Task: estimate the r²SCAN result for Ni2RhAl5 [P2].
Answer: mean Rh-site bond distance (CN = 12) 2.654 Å

Q: What does r²SCAN give for Rh8AgAu [No. 10]?
A: The mean Rh-site bond distance (CN = 12) is 2.717 Å.